We ran PBEsol + transition-state theory with r²SCAN vibrations on yttrium monosilicide (YSi) (Cmcm) (Y excess of 0.2 at.%) (remark: the same calculation in r2SCAN missed its lab check on diffusion in compounds; a lower path may exist) and found that its diffusion activation energy Q in the c direction at 300 °C for net transport of entire formula units (not tracer diffusion) is 2.41 eV, its log10[D_f.u. (cm² s⁻¹)] for net mass transport, not tracer diffusion, at 100 °C, ∥ c is -35.4, its log10[D_f.u. (cm² s⁻¹)] for net mass transport, not tracer diffusion, at 300 °C, ∥ c is -24.0 and its log10[D_f.u. (cm² s⁻¹)] for net mass transport, not tracer diffusion, at 400 °C, ∥ c is -20.9.

When Al₃Y (P6₃/mmc) (ideal stoichiometry) is calculated with PBEsol + transition-state theory with r²SCAN vibrations (remark: the same calculation in r2SCAN missed its lab check on diffusion in compounds; a lower path may exist), the E_a(D_f.u., ⊥ c, 300 °C) for net transport of whole formula units, non-tracer is 5.42 eV, the log10 of the mass-transport (not tracer) diffusion coefficient of whole formula units in cm²/s at 100 °C in the basal plane is -68.8, the log10 of the mass-transport (not tracer) diffusion coefficient of whole formula units in cm²/s at 300 °C in the basal plane is -43.4 and the log10 of the mass-transport (not tracer) diffusion coefficient of whole formula units in cm²/s at 400 °C in the basal plane is -36.3.

When Rh₂Si (Pnma) (ideal stoichiometry) is calculated with RPBE + transition-state theory with r²SCAN vibrations (remark: the same calculation in r2SCAN missed its lab check on diffusion in compounds; a lower path may exist), the local Arrhenius slope −k_B ∂ln D/∂(1/T) at 300 °C for net-transport, non-tracer D of whole formula units along a is 3.80 eV, the base-10 logarithm of the formula-unit diffusion coefficient for net, non-tracer transport parallel to a, in cm²/s, at 100 °C is -50.6, the base-10 logarithm of the formula-unit diffusion coefficient for net, non-tracer transport parallel to a, in cm²/s, at 300 °C is -32.8 and the base-10 logarithm of the formula-unit diffusion coefficient for net, non-tracer transport parallel to a, in cm²/s, at 400 °C is -27.8.